NiF3 (nickel fluoride) (Pm-3m, #221), fixed TiF3 cell / r2SCAN (remark: doubtful: a control may not isolate what it is meant to, or may not be quite as described) / Hill-averaged shear modulus G_H 39.48 GPa / VRH Young's modulus 81.28 GPa / elastic modulus C11 109.7 GPa / elastic modulus C12 -11.67 GPa / elastic modulus C44 29.41 GPa
intermetallic Sc4Ag2ZnAl (R-3m, #166) / HSE03 (remark: doubtful: differences from other cells or methods may come from unequal k-meshes, smearings or other settings) / Hill-averaged shear modulus G_H 35.38 GPa / VRH Young's modulus 92.66 GPa / elastic modulus C11 147.3 GPa / elastic modulus C12 57.01 GPa / elastic modulus C13 39.07 GPa / elastic modulus C33 164.3 GPa
4H-Si / r2SCAN / Hill-averaged shear modulus G_H 68.80 GPa / VRH Young's modulus 167.1 GPa / elastic modulus C11 198.1 GPa / elastic modulus C12 54.57 GPa / elastic modulus C13 38.55 GPa; vs experiment: Si (Fd-3m): shear modulus = 66.6 GPa (isotropic aggregate from single-crystal data), Young's modulus = 169 GPa (single crystal, bulk crystal)
intermetallic TaCu5 (C2/m, #12) / MACE-MPA-0 (machine-learned potential) / Hill-averaged shear modulus G_H 38.20 GPa / VRH Young's modulus 105.2 GPa / energy per atom referenced to the P4/mmm structure 43.07 meV per atom / Poisson's ratio ν_H in the Hill approximation 0.377 / polycrystalline longitudinal sound velocity 4.284 km/s / shear sound speed (polycrystalline) 1.901 km/s